Simulation summary

CsPaSc2As2Te2 in R-3m, rhombohedral
functional: r²SCAN
remark: the magnetic order is undecided
total magnetic moment per atom: 0.17 Bohr magnetons per atom

U2Tc3Si5 in P4/mnc
functional: r²SCAN
remark: the magnetic order is undecided
total magnetic moment per atom: 0.00 Bohr magnetons per atom

BeAlAsTe in R3m, rhombohedral
functional: HSE06+D3
total magnetic moment per atom: 0.00 Bohr magnetons per atom

RbNaY2O4 in P-6m2, hexagonal
functional: r²SCAN
total magnetic moment per atom: 0.00 Bohr magnetons per atom

CaCd2ZnO4 in R-3m, rhombohedral
functional: r²SCAN
total magnetic moment per atom: 0.00 Bohr magnetons per atom

Y4AlSi3 in I4/mcm, tetragonal
functional: r²SCAN
remark: the magnetic order is undecided
total magnetic moment per atom: 0.08 Bohr magnetons per atom

Pt3Cu2B in Cmcm, orthorhombic
functional: r2SCAN+D4
total magnetic moment per atom: 0.00 Bohr magnetons per atom

Er4Mg7Ge6 in C2/m, monoclinic
functional: r²SCAN
remark: 4f moments left out
total magnetic moment per atom: 0.00 Bohr magnetons per atom

Ba5NiBi3 in P6_3/mcm, hexagonal
functional: r²SCAN
remark: the magnetic order is undecided
total magnetic moment per atom: 0.11 Bohr magnetons per atom

Ta6Ga2Ge9As in C2
functional: r²SCAN
total magnetic moment per atom: 0.00 Bohr magnetons per atom

Tm2SiO5 in P-1
functional: r²SCAN
remark: 4f moments left out
total magnetic moment per atom: 0.00 Bohr magnetons per atom

CsKSi2 in C2/c
functional: r2SCAN+rVV10
total magnetic moment per atom: 0.00 Bohr magnetons per atom

Ta3VC4 in R-3m
functional: r²SCAN
total magnetic moment per atom: 0.00 Bohr magnetons per atom

Mo4FeCo3Si4 in Pm, monoclinic
functional: r²SCAN
total magnetic moment per atom: 0.26 Bohr magnetons per atom

BaPd3Si in Imma
functional: r²SCAN
total magnetic moment per atom: 0.00 Bohr magnetons per atom

SrAg2GeS4 in I222, orthorhombic
functional: HSE06+D3
total magnetic moment per atom: 0.00 Bohr magnetons per atom